Computed values

InGaZnO$_{4}$ (amorphous, low density, 4.75 g/cm³), O atom (bonded to 1 In, 1 Ga and 1 Zn; 3.27 Å from the defect) at an O vacancy (charge +2; the missing O was bonded to 1 In and 2 Ga; nearest metals In at 2.0 Å, Ga at 2.7 Å, Ga at 3.0 Å, Ga at 3.2 Å and Ga at 3.7 Å) | r2SCAN (remark: such values missed their lab check; a learned potential made the glass; includes a lasting rearrangement of the glass) | C_Q(¹⁷O): 5.23 MHz | quadrupolar asymmetry: 0.65